Calculations on Ga2O3 (C2/m, no. 12) (β-gallia-type structure, axes b < c < a, β = 104°, in tension along [10-1], other stresses relaxed) with r2SCAN (remark: past the first instability in r2SCAN) yield an interatomic distance of the most elongated Ga-O neighbor pair at 10% strain in tension of 2.277 angstrom, an interatomic distance of the most elongated Ga-O neighbor pair at 10.6% strain in tension of 2.339 angstrom, an interatomic distance of the most elongated Ga-O neighbor pair at 11.2% strain in tension of 2.430 angstrom and an interatomic distance of the most elongated Ga-O neighbor pair at 12.5% strain in tension of 2.643 angstrom.